First-principles data

DFT (LDA) predicts that a bilayer of H-MoSTe (Te-Mo-S from the bottom) on WSe2 sliding from AbA BcB to AbA CaC stacking (atomic planes listed from the bottom, A/B/C for anions, layers strained to share one in-plane unit cell) (remark: not checked against measurements) has a maximum interlayer shear traction on sliding away from AbA CaC stacking of 602 MPa.
r²SCAN+rVV10 predicts that a bilayer of α-In2Se3-type Ga2Se3 (fourfold side up) on α-In2Se3-type Ga2Se3 (fourfold side down) sliding from AbBcA BcAaB to AbBcA CaBbC stacking (stacking listed bottom to top, anions in uppercase) (remark: not checked against measurements; rough, as the fitted sliding curve is poor; the shear stress is rough) has a peak interlayer shear stress (out of AbBcA BcAaB stacking) of 341 MPa.
r²SCAN+rVV10 gives an antiparallel bilayer of PtS2 on GaS sliding from AbbA BaC to AbbA CbA stacking (atomic planes listed from the bottom, A/B/C for anions, layers strained to share one in-plane unit cell) (remark: not checked against measurements; the shear stress is rough) a peak interlayer shear stress (out of AbbA CbA stacking) of 371 MPa.
DFT (LDA) gives a bilayer of H-WSTe (Te-W-S from the bottom) on WSe2 sliding from AbA BaB to AbA CbC stacking (atomic planes listed from the bottom, A/B/C for anions, layers strained to share one in-plane unit cell) (remark: not checked against measurements) a maximum interlayer shear traction on sliding away from AbA BaB stacking of 1066 MPa.
DFT (LDA) gives an antiparallel bilayer of CdI2-type CaCl2 on InSe sliding from AbbA BaC to AbbA CbA stacking (atomic planes listed from the bottom, A/B/C for anions, layers strained to share one in-plane unit cell) (remark: not checked against measurements) a peak interlayer shear stress (out of AbbA BaC stacking) of 308 MPa.
r²SCAN+rVV10 predicts that a bilayer of WSSe (S-W-Se from the bottom) on WSSe (Se-W-S from the bottom) sliding from AbA BaB to AbA CbC stacking (stacking listed bottom to top, anions in uppercase) (remark: not checked against measurements) has a maximum interlayer shear traction on sliding away from AbA BaB stacking of 504 MPa.
r²SCAN+rVV10 predicts that an antiparallel bilayer of HfS2 on GaS sliding from AbbA BaC to AbbA CbA stacking (atomic planes listed from the bottom, A/B/C for anions, layers strained to share one in-plane unit cell) (remark: not checked against measurements; the shear stress is rough) has a peak interlayer shear stress (out of AbbA CbA stacking) of 371 MPa.
DFT (LDA) gives a parallel PtSe2 (top)/SnS2 (bottom) bilayer along the AbC AbC → AbC BcA sliding path (atomic planes listed from the bottom, A/B/C for anions, layers strained to share one in-plane unit cell) (remark: not checked against measurements) a peak interlayer shear stress (out of AbC AbC stacking) of 754 MPa.
DFT (LDA) predicts that an antiparallel bilayer of HfSe2 on GaSe sliding from AbbA BaC to AbbA CbA stacking (atomic planes listed from the bottom, A/B/C for anions, layers strained to share one in-plane unit cell) (remark: not checked against measurements) has a peak interlayer shear stress (out of AbbA CbA stacking) of 506 MPa.
optB86b-vdW gives a bilayer of α-In2Se3 (fourfold side up) on α-In2Se3 (fourfold side down) sliding from AbBcA BaCcB to AbBcA CbAaC stacking (under a vertical pressure of 0.5 GPa, sites lettered from the bottom, anions in capitals) (remark: not checked against measurements; a layer's own planes slip at some shifts, so it may keep its form only by symmetry; sensitive to the choice of valence shells) an interlayer shear strength of 465 MPa.
DFT (LDA) gives a 180°-twisted heterobilayer of SnS2 atop ZrS2 sliding from the stacking sequence AbC AcB to AbC BaC (atomic planes listed from the bottom, A/B/C for anions, layers strained to share one in-plane unit cell) (remark: not checked against measurements) a peak interlayer shear stress (out of AbC AcB stacking) of 489 MPa.
r²SCAN+rVV10 predicts that bilayer SnSe2 in antiparallel alignment as it slides from the AbC AcB to the AbC BaC configuration (under -2% biaxial strain, stacking listed bottom to top, anions in uppercase) (remark: not checked against measurements) has an interlayer shear strength of 329 MPa, a second-order 2D elastic constant C11 of a single sheet of 83.1 N/m and a second-order 2D elastic constant C12 of a single sheet of 22.4 N/m.
DFT (LDA) gives a bilayer of MoSSe (S-Mo-Se from the bottom) sliding from AbA BcB to AbA CaC stacking (stacking listed bottom to top, anions in uppercase) (remark: not checked against measurements) a peak interlayer shear stress (out of AbA BcB stacking) of 771 MPa.
r²SCAN+rVV10 gives a parallel bilayer of MoS2 sliding from AbA BcB to AbA CaC stacking (at -4% biaxial strain, sites lettered from the bottom, anions in capitals) (remark: not checked against measurements) an interlayer shear strength of 434 MPa, a second-order 2D elastic constant C11 of a single sheet of 191.5 N/m and a second-order 2D elastic constant C12 of a single sheet of 44.3 N/m.
DFT (LDA) gives a parallel bilayer of GaSe-type AlS on H-MoTe2 sliding from AbA BccB to AbA CaaC stacking (atomic planes listed from the bottom, A/B/C for anions, layers strained to share one in-plane unit cell) (remark: not checked against measurements) a peak interlayer shear stress (out of AbA BccB stacking) of 455 MPa.
r²SCAN+rVV10 predicts that an antiparallel bilayer of PtSe2 on GaSe sliding from AbbA BaC to AbbA CbA stacking (atomic planes listed from the bottom, A/B/C for anions, layers strained to share one in-plane unit cell) (remark: not checked against measurements; the shear stress is rough) has a peak interlayer shear stress (out of AbbA BaC stacking) of 303 MPa.
DFT (LDA) gives a bilayer of H-MoSTe (Te-Mo-S from the bottom) on MoSe2 sliding from AbA BaB to AbA CbC stacking (sites lettered from the bottom, anions in capitals, strained to a common lattice) (remark: not checked against measurements) a maximum interlayer shear traction on sliding away from AbA BaB stacking of 1057 MPa.
DFT (LDA) gives a parallel PtSe2 (top)/ZrS2 (bottom) bilayer along the AbC AbC → AbC BcA sliding path (atomic planes listed from the bottom, A/B/C for anions, layers strained to share one in-plane unit cell) (remark: not checked against measurements) a peak interlayer shear stress (out of AbC AbC stacking) of 734 MPa.